According to r2SCAN, YMg2CBi [P4/mmm] has a bulk modulus B of 78 GPa. According to r2SCAN, AlBaGe2Mg [I-4m2] has a bulk modulus B of 47 GPa.